Computed values

At the DFT (r2SCAN) level, a random bcc W0.75Re0.25 alloy shows a cell parameter a of 3.150 Å, an average Re-Re bond length of 2.757 Å, a mean Re-W bond length of 2.723 Å and an average W-W bond length of 2.728 Å.
At the DFT (LDA) level, rutile TiO2 ((001) film clamped to the lattice of SnO2, space group I-4, the ideal rutile cell's axes a ≤ b) (remark: not checked against measurements) shows a unit-cell dimension a of 4.724 Å, a length of lattice vector b of 4.724 Å, a c lattice parameter of 2.865 Å and a volume per f.u. of 31.98 Å^3.
According to DFT (PBEsol), rock salt-type GaN:Dy (33.3% of cations) (no applied stress, one SQS realization with cell contents Ga32Dy16N48) (remark: not checked against measurements) has an a-axis length of 4.558 Å.
At the DFT (PBEsol) level, wurtzite Al0.83Sc0.17N with Y on 16.7% of the cation sites (stress-free, one quasi-random Al32Sc8Y8N48 cell) (remark: not checked against measurements) shows an a-axis length of 3.312 Å and a c-axis lattice constant of 5.060 Å.
According to DFT (r2SCAN), (Mg, Nb)-codoped GaN in the rocksalt structure (4.17% and 2.08% of cation sites, respectively) (no applied stress, one SQS realization with cell contents Ga45Mg2NbN48) (remark: not checked against measurements) has an a-axis length of 4.231 Å.
According to DFT (LDA), La-doped layered hexagonal AlN (25% of cation sites, layers held flat) (no applied stress, one SQS realization with cell contents Al36La12N48) (remark: not checked against measurements) has an a-axis length of 3.549 Å and a c-axis lattice constant of 4.410 Å.
According to DFT (LDA), Ruddlesden-Popper Sr2HfO4 ((001) film at +2% biaxial strain, space group P42/ncm, the ideal Ruddlesden-Popper cell's axes a ≤ b) (remark: not checked against measurements) has a unit-cell dimension a of 4.159 Å, a length of lattice vector b of 4.159 Å, a c lattice parameter of 12.121 Å, a volume per f.u. of 104.82 Å^3 and an average cation–anion–cation bond angle between linked octahedra of 170.0 degrees.
According to DFT (PBEsol), wurtzite GaN with Mg on 33.3% of the cation sites and Nb on 16.7% of the cation sites (stress-free, one quasi-random Ga24Mg16Nb8N48 cell) (remark: not checked against measurements) has an a-axis length of 3.305 Å and a c-axis lattice constant of 5.197 Å.
According to DFT (LDA), wurtzite-structure GaN containing 4.17 at.% strontium and 4.17 at.% titanium relative to total cations (no applied stress, one SQS realization with cell contents Ga44Sr2Ti2N48) (remark: not checked against measurements) has an a-axis length of 3.189 Å and a c-axis lattice constant of 5.172 Å.
At the r2SCAN+rVV10 level, the (11-20)-plane 180° domain wall of wz-Al0.917Sc0.042B0.042N (inversion domain boundary of armchair type, one random atomic arrangement on 240 sites, no configurational averaging) shows an a-axis lattice constant of the single-domain state of 3.102 Å and a single-domain lattice constant c of 4.947 Å.
At the DFT (r2SCAN) level, orthorhombic magnesium aluminum silicide MgAlSi (space group Pnma, orthorhombic) (cell setting with b < a < c) shows a unit cell dimension a of 6.564 Å, a length of lattice vector b of 3.999 Å and a c lattice constant of 8.012 Å.
At the DFT (PBEsol) level, polar orthorhombic (Pca21) ZrO2 with Mg on 3.12% of the cation sites and Nb on 6.25% of the cation sites (no applied stress, one SQS realization with cell contents Zr29Nb2MgO64) (remark: not checked against measurements) shows an a-axis length of 5.248 Å, a unit-cell dimension along the b axis of 5.035 Å and a c-axis lattice constant of 5.060 Å.
According to DFT (r2SCAN), cubic zinc-blende AlN with 12.5% of the cations substituted by Ca and 12.5% by Zr (no applied stress, one SQS realization with cell contents Al36Ca6Zr6N48) (remark: not checked against measurements) has an a-axis length of 4.554 Å.
According to DFT (LDA), rutile-structured TiO2 ((110) film at +2% biaxial strain, space group Ima2, the ideal rutile cell's axes a ≤ b) (remark: not checked against measurements) has a unit-cell dimension a of 4.575 Å, a length of lattice vector b of 4.575 Å, a c lattice parameter of 2.977 Å, a volume per f.u. of 31.15 Å^3 and a largest deviation of α, β or γ from 90° of 1.7 degrees.
According to r2SCAN+rVV10, layered hexagonal (held flat) Al0.67Sc0.33N with La on 12.5% of the cation sites (stress-free, one quasi-random Al26Sc16La6N48 cell) (remark: not checked against measurements) has an a-axis length of 3.594 Å and a c-axis lattice constant of 4.369 Å.
At the DFT (r2SCAN) level, hexagonal lithium copper arsenide Li2CuAs (space group P6_3/mmc, hexagonal) shows a unit cell dimension a of 4.154 Å and a c lattice constant of 7.924 Å.
At the DFT (r2SCAN) level, orthorhombic La4C2Cl5 (space group Immm, orthorhombic) (cell setting with a < b < c) (remark: without dispersion, so weakly bound layers or chains may lie too far apart) shows a unit cell dimension a of 3.966 Å, a length of lattice vector b of 7.977 Å and a c lattice constant of 17.443 Å.
According to DFT (LDA), wurtzite-structure AlN containing 16.7 at.% zinc and 16.7 at.% titanium relative to total cations (no applied stress, one SQS realization with cell contents Al32Zn8Ti8N48) (remark: not checked against measurements) has an a-axis length of 3.142 Å and a c-axis lattice constant of 4.985 Å.
At the DFT (r2SCAN) level, Laves phase RbBi2 (remark: without dispersion, so weakly bound layers or chains may lie too far apart) shows a unit cell dimension a of 9.622 Å. Experimentally, it has a = 9.609 Å (C15).
At the DFT (r2SCAN) level, B-doped layered hexagonal GaN (12.5% of cation sites, layers held flat) (no applied stress, one SQS realization with cell contents Ga42B6N48) (remark: not checked against measurements) shows an a-axis length of 3.161 Å and a c-axis lattice constant of 5.148 Å.
According to DFT (r2SCAN), B3-type AlN with Sc at 8.33% cation-site occupancy (no applied stress, one SQS realization with cell contents Al44Sc4N48) has an a-axis length of 4.412 Å.
At the DFT (LDA) level, Gd-doped layered hexagonal Al0.83Sc0.17N (16.7% of cation sites, layers held flat) (no applied stress, one SQS realization with cell contents Al32Sc8Gd8N48) (remark: not checked against measurements) shows an a-axis length of 3.458 Å and a c-axis lattice constant of 4.398 Å.
According to DFT (r2SCAN), cubic tungsten (space group Pm-3n, cubic) has a unit cell dimension a of 5.054 Å. Experimentally, it has a = 5.048 Å (β-W (A15), 298 K, average of several determinations, X-ray diffraction).
According to r2SCAN+rVV10, a rocksalt-structured MgO/CaO superlattice with (111) interfaces (stress-free R-3m phase, 1/1 cation-plane repeat, referred to the pseudocubic cell with a ≤ b ≤ c) (remark: not checked against measurements) has a unit-cell dimension a of 4.494 Å, a length of lattice vector b of 4.494 Å, a c lattice parameter of 4.494 Å, a volume per f.u. of 22.69 Å^3 and a largest deviation of α, β or γ from 90° of 0.2 degrees.